Simulation summary

L21 AlFe2Cr | PET-OMat-S (machine-learned potential) (remark: without LO-TO splitting) | top optical phonon 378 cm-1
NiRu4Si10 (I4/m) | MACE-MPA-0 (machine-learned potential) (remark: without LO-TO splitting) | top optical phonon 393 cm-1